coincidence interface of Cu(111) with N-terminated wurtzite AlN(000-1), matched at 13:9 surface cells, rotated by 13.9°, AlN strained by -2.2% and -2.2% / DFT-r2SCAN (remark: not checked against measurements; an idealized interface; the clean interface may be only metastable) / cleavage energy within the Cu, with the interfacial Cu layer remaining attached 3.40 J m-2